DFT results

Crystal & Space group & System & Method & Result \\
\hline
Li$_{3}$AuS$_{2}$ & Ibam & (112) surface plane & r2SCAN+rVV10 & surface energy 0.60 J/m² \\
MgCl$_{6}$ & P-1 & - & r2SCAN+rVV10 & net magnetic moment 0.00 μB per atom \\